First-principles data

Task: estimate the MACE-MPA-0 (machine-learned potential) result for tetragonal YCoNiAs$_{2}$ (#129) (remark: without LO-TO splitting).
Answer: ω$_{max}$(Γ) 275 cm^-1

Task: estimate the GGA-PBEsol result for trigonal PtAuSb$_{2}$ (#164) (remark: without LO-TO splitting).
Answer: ω$_{max}$(Γ) 165 cm^-1

Q: What does r2SCAN meta-GGA give for trigonal Cu$_{2}$SrSe$_{2}$ (#164) (remark: without LO-TO splitting)?
A: The ω$_{max}$(Γ) is 187 cm^-1.

Task: estimate the r2SCAN meta-GGA result for tetragonal ordered NbW$_{0.2}$Mo$_{0.8}$ (#123) (remark: without LO-TO splitting).
Answer: ω$_{max}$(Γ) 261 cm^-1

Task: estimate the HSE03 result for tetragonal TiZnMg$_{2}$ (#123) (remark: without LO-TO splitting).
Answer: ω$_{max}$(Γ) 331 cm^-1

Task: estimate the r2SCAN+D3(BJ) result for C4H6N2Te2Ge (Pmmn) (remark: without LO-TO splitting).
Answer: ω$_{max}$(Γ) 3160 cm^-1

Task: estimate the GGA-PBEsol result for cubic Cd$_{3}$GeO (#221) (remark: without LO-TO splitting).
Answer: ω$_{max}$(Γ) 328 cm^-1

Q: What does PET-OMAD-S (machine-learned potential) give for Al2GaN2As (I4mm) (remark: without LO-TO splitting)?
A: The ω$_{max}$(Γ) is 649 cm^-1.

Q: What does GGA-PBEsol give for monoclinic Li$_{4}$Sn$_{2}$S$_{5}$O (#8) (remark: without LO-TO splitting)?
A: The ω$_{max}$(Γ) is 454 cm^-1.

Task: estimate the GGA-PBEsol result for orthorhombic AgZnGa$_{2}$ (#63) (remark: without LO-TO splitting).
Answer: ω$_{max}$(Γ) 214 cm^-1

Q: What does SevenNet-l3i5 (machine-learned potential) give for cubic WCo$_{4}$Cu (#216) (remark: without LO-TO splitting)?
A: The ω$_{max}$(Γ) is 513 cm^-1.

Q: What does r2SCAN meta-GGA give for MgHg3SeTe3 (R3m) (remark: without LO-TO splitting)?
A: The ω$_{max}$(Γ) is 243 cm^-1.

Q: What does SevenNet-l3i5 (machine-learned potential) give for tetragonal Pu$_{2}$SOBr$_{2}$ (#115) (remark: without LO-TO splitting)?
A: The ω$_{max}$(Γ) is 257 cm^-1.

Task: estimate the GGA-PBEsol result for monoclinic CsAlTe$_{2}$ (#15) (remark: without LO-TO splitting).
Answer: ω$_{max}$(Γ) 355 cm^-1

Task: estimate the PET-OMat-S (machine-learned potential) result for YZn2O6 (P-31m) (remark: doubtful: it relaxed to a cell whose proportions differ from the given one's by over 8%; without LO-TO splitting).
Answer: ω$_{max}$(Γ) 543 cm^-1

Q: What does PET-OMAD-S (machine-learned potential) give for YSn2N3 (I4/mmm) (remark: without LO-TO splitting)?
A: The ω$_{max}$(Γ) is 394 cm^-1.

Task: estimate the vdW-DF2 result for orthorhombic K$_{2}$TlBr$_{3}$ (#71) (remark: without LO-TO splitting).
Answer: ω$_{max}$(Γ) 126 cm^-1

Task: estimate the PET-MAD-S 1.6 (machine-learned potential) result for MgSc2HfN4 (P2/m) (remark: without LO-TO splitting).
Answer: ω$_{max}$(Γ) 681 cm^-1

Task: estimate the PET-MAD-S 1.6 (machine-learned potential) result for hexagonal Ca$_{3}$Ag$_{3}$SbP$_{2}$ (#174) (remark: without LO-TO splitting).
Answer: ω$_{max}$(Γ) 241 cm^-1

Q: What does PET-OMat-S (machine-learned potential) give for Ta5Mo2 (R-3m) (remark: without LO-TO splitting)?
A: The ω$_{max}$(Γ) is 210 cm^-1.

Task: estimate the SevenNet-0 (machine-learned potential) result for CaMnF6 (Fm-3m) (remark: without LO-TO splitting).
Answer: ω$_{max}$(Γ) 613 cm^-1

Task: estimate the GGA-PBEsol result for rhombohedral Ni$_{2}$CuSn$_{4}$ (#166) (remark: without LO-TO splitting).
Answer: ω$_{max}$(Γ) 231 cm^-1

Q: What does PET-OMat-S (machine-learned potential) give for monoclinic Ti$_{3}$Co$_{2}$RuSi$_{3}$ (#8) (remark: without LO-TO splitting)?
A: The ω$_{max}$(Γ) is 341 cm^-1.

Task: estimate the SevenNet-0 (machine-learned potential) result for rhombohedral ZnIn$_{4}$P$_{4}$O (#160) (remark: without LO-TO splitting).
Answer: ω$_{max}$(Γ) 462 cm^-1

Task: estimate the MACE-MPA-0 (machine-learned potential) result for YFeO3 (P4mm) (remark: not the ground state; without LO-TO splitting).
Answer: ω$_{max}$(Γ) 609 cm^-1

Q: What does GFN1-xTB (tight binding) give for trigonal Ge$_{3}$Si$_{8}$C (#156) (remark: without LO-TO splitting)?
A: The ω$_{max}$(Γ) is 504 cm^-1.

Q: What does PET-OMAD-S (machine-learned potential) give for monoclinic ordered Sc$_{2}$S$_{0.5}$Se$_{2.5}$ (#12) (remark: without LO-TO splitting)?
A: The ω$_{max}$(Γ) is 308 cm^-1.

Q: What does r2SCAN+D4 give for triclinic C$_{6}$H$_{8}$I$_{4}$Hg$_{2}$N$_{2}$ (#2) (remark: without LO-TO splitting)?
A: The ω$_{max}$(Γ) is 3157 cm^-1.

Q: What does SevenNet-l3i5 (machine-learned potential) give for rhombohedral W$_{8}$SiC$_{3}$ (#166) (remark: without LO-TO splitting)?
A: The ω$_{max}$(Γ) is 681 cm^-1.

Task: estimate the PET-OMat-S (machine-learned potential) result for Pd5Hg (C2/m) (remark: without LO-TO splitting).
Answer: ω$_{max}$(Γ) 191 cm^-1

Task: estimate the rVV10 result for monoclinic Sr$_{2}$CdO$_{2}$I$_{2}$ (#12) (remark: without LO-TO splitting).
Answer: ω$_{max}$(Γ) 504 cm^-1

Task: estimate the EAM (force field) result for tetragonal PdCoFe$_{4}$ (#123) (remark: doubtful: it relaxed to a cell whose proportions differ from the given one's by over 8%; without LO-TO splitting).
Answer: ω$_{max}$(Γ) 279 cm^-1